Computed values

Q: What does r2SCAN give for TiSi2 [#63] (C49 structure with a < c < b, shear stress on (001) along [100] only, all other components zero)?
A: The strain energy (at 1.4% shear strain) is 1.2 meV/atom, the strain energy (at 3.5% shear strain) is 7.6 meV/atom, the strain energy (at 7% shear strain) is 29.9 meV/atom, the strain energy (at 10.5% shear strain) is 65.4 meV/atom and the strain energy (at 14% shear strain) is 111.7 meV/atom.